DFT results

Within PBE+D3(BJ), a neutral vacancy on the tellurium sublattice (V_Te) (next to 2 Ti and 1 Zr) in monoclinic ZrTi₂SnTe₈ (P2/m, monoclinic) (24-atom cell) is found to have a mean outward displacement of first-shell atoms from the defect site of 0.415 angstrom and a largest displacement of a host atom of 0.448 angstrom.